First-principles data

compound  system  functional  remark  result
gas-phase reaction CaBr2 → CaBr + Br  -  a collision-limit estimate on ωB97M-V//PBE0-D3(BJ)  not checked against measurements  log10 of an upper bound on the high-pressure rate constant in s⁻¹ (200 °C) -30.7; log10 of an upper bound on the high-pressure rate constant in s⁻¹ (300 °C) -22.5; log10 of an upper bound on the high-pressure rate constant in s⁻¹ (400 °C) -16.7
free pair of neutral carbon and tellurium atoms  classical trajectories on the repulsive branch of the lowest potential curve found, at the stated c.m. energy  scalar-relativistic MP2  not checked against measurements  momentum-transfer cross section (at 100 eV) 2.97 Å²; momentum-transfer cross section (at 300 eV) 1.67 Å²; momentum-transfer cross section (at 1000 eV) 0.791 Å²; momentum-transfer cross section (at 3000 eV) 0.341 Å²
β-ZrF4(100) surface  reaction Zr* + CH3CN(g) → Zr(CH3CN)* at a top Zr atom (originally bonded to 6 F), cell area 1.54 nm²  r2SCAN+rVV10  not checked against measurements  reaction energy of the ligand's uptake -1.58 eV
W (110), bare  reaction MoF6 → MoF5* + F* at a full inhibitor layer of trimethoxy(propyl)silane (bound by Si(nPr)(OMe)3 → SiC5H13O2* + CH2O* + ½ H2; 2.0 per nm²), 1.48 nm² surface unit cell, gas-phase pressure of 10 Pa  transition-state theory on r2SCAN+rVV10  not checked against measurements; from a constrained structure, not a true saddle; the adsorbed precursor is ionized, so this holds only at about one per cell; the inhibitors move aside, over an unknown barrier; the product can fall back, so it assumes a further step that takes 1 s; with estimated vibrations  log10 of the net rate per site in s⁻¹, ignoring competing reactions (250 °C) 4.2; log10 of the net rate per site in s⁻¹, ignoring competing reactions (400 °C) 3.7; log10 of the net rate per site in s⁻¹, ignoring competing reactions (550 °C) 2.9
5-layer stack of WS2 in AbA BcB AbA BaB CbC stacking  bottom-up stacking notation, uppercase anions  rev-vdW-DF2 with spin-orbit coupling  not checked against measurements  valence band maximum relative to the vacuum above (at Γ) -5.277 eV; share of the valence band maximum on layer 1 from the bottom 9 %; share of the valence band maximum on layer 2 from the bottom 38 %; share of the valence band maximum on layer 3 from the bottom 35 %; share of the valence band maximum on layer 4 from the bottom 16 %; share of the valence band maximum on layer 5 from the bottom 2 %
OZn  vacancy–vacancy complex (V_O–V_Zn), charge +1, spin 1/2, about C1 symmetry, nucleus: Zn with 4 O at 1.93 to 2.00 Å, 2.0 Å from the atom with the most spin, the lower in isotropic coupling's size of 2 such  hybrid DFT (HSE06)  the isotropic part lacks core polarization  isotropic ⁶⁷Zn hyperfine coupling a -17.7 MHz; axial ⁶⁷Zn hyperfine coupling b (A∥ = a + 2b) -1.65 MHz
C at the asymmetric 61.9° grain boundary (1 -5 5)/(-7 -1 1) (Σ17) in bcc Mo  lowest-lying configuration found, 2.82 solute atoms nm⁻²  PBEsol + Landauer transport  the same calculation in r2SCAN missed its lab check on pure metals' clean boundaries  specific resistance added to the clean boundary's 0.154 fΩ m²; specific resistance 1.05 fΩ m²; mean electron reflection probability (incident from the (1 -5 5) grain) 55.6 %; mean electron reflection probability (incident from the (-7 -1 1) grain) 57.8 %; Landauer conductance per area 0.5386 ×10¹⁵ S/m²
Si–O bond cleavage by aqueous OH⁻ in the low-k organosilicate cluster model Si(OSiH3)2(CH3)-OSiH3  3 additional explicit H₂O, etchant at 1 mol L⁻¹, associative reaction path  ωB97M-V/SMD//B3LYP-D4  this method missed its lab check  Gibbs energy of the reactant complex relative to the separated reactants (25 °C) 41.9 kJ/mol; Gibbs energy of the first transition state relative to the separated reactants (Si-O forms, 25 °C) 55.7 kJ/mol; Gibbs energy of the intermediate relative to the separated reactants (adduct, 25 °C) 23.5 kJ/mol; Gibbs energy of the second transition state relative to the separated reactants (Si-O breaks, 25 °C) 38.1 kJ/mol; Gibbs energy of the product complex relative to the separated reactants (25 °C) -3.4 kJ/mol
Cl-covered Ag(100) at a coverage of 3.0 Cl atoms/nm², starting from the clean surface  removal of one surface atom as Ag(g), cell area 1.33 nm²  rev-vdW-DF2//r2SCAN+rVV10  not checked against measurements; an upper bound  removal energy (at the easiest site found, with any ligands taken from the surface) 3.03 eV
MoCl5/SiH4/H2 thermal ALD of Mo3Si (dosed in that order) on Si-terminated Mo3Si(110)  doses: 10 Pa for 2 s then 100 Pa for 10 s then 100 Pa for 10 s, with 5 s purges  a mean-field microkinetic model on rev-vdW-DF2 (worse than guessing on published processes)  this model missed its lab check; some by-products' volatility is assumed; etching; that may be false, as this functional puts deposition too far uphill; the amount may depend on the film's assumed reach  net Mo growth per cycle (400 °C) -3.2 atoms/nm²; net Si growth per cycle (400 °C) -1.1 atoms/nm²
the intermediate in the aqueous cleavage of the B-N bond of B(OH)2-NHSiH3 (a cluster model of SiBN) by H3PO4  3 further explicit waters, etchant at 1 mol/L, associative path; at this point: adduct  B3LYP-D4/C-PCM  -  B-N distance (bond to the leaving group) 1.651 Å
gaseous ZrMe3  name: trimethylzirconium  ωB97M-V//ωB97X-D3(BJ)  -  Zr 4d share of the extra electron's orbital in the relaxed anion 57 %; Zr 5s share of the extra electron's orbital in the relaxed anion 32 %; share of the extra electron's orbital in the relaxed anion that lies outside the free atoms' occupied shells 7 %; root-mean-square radius of the extra electron's orbital in the relaxed anion 2.4 Å
SiH3SiH2 adsorbed on Si-terminated C54-TiSi2(111) precovered with 3.7 N(CH3)2 per nm²  1.36 nm² cell  r2SCAN+rVV10//rev-vdW-DF2  the same calculation in rev-vdW-DF2 missed its lab check on clean surfaces  formation energy (against SiH4(g) and H2(g)) -0.14 eV; change in adsorption energy from the clean surface (positive if weaker) 0.39 eV
reaction Co(iPr-amd)* → Co(CH3CH(CH2)NC(CH3)NCH(CH3)CH3)* + H* on Co(0001)  iPr-amd: N,N'-diisopropylacetamidinate  rev-vdW-DF2  -  C-H distance in the transition state (breaking bond) 1.55 Å; magnitude of the transition state's imaginary frequency (rigid slab) 919 cm-1; net Bader charge on the adsorbate in the transition state -0.42 e; zero-point correction to the forward barrier -0.16 eV
Zn adatom on a free-standing h-BN monolayer with a 21.8° 5-7 grain boundary with N-N bonds  adsorbed from below  r2SCAN+rVV10  this method missed its lab check  height above the sheet's mid-plane -3.17 Å
reaction Rh(MeCp)(chd)* → Rh(cyclo[CH2CHCHCHCHCH])(MeCp)* + H* on Rh(211)  chd: 1,3-cyclohexadiene  r2SCAN+rVV10//rev-vdW-DF2  the same calculation in rev-vdW-DF2 missed its lab check; DFT didn't follow the whole path; the slab's lower magnetic state isn't used  activation barrier from the adsorbed reactant 0.11 eV; energy of the transition state relative to the gas-phase reactant -3.59 eV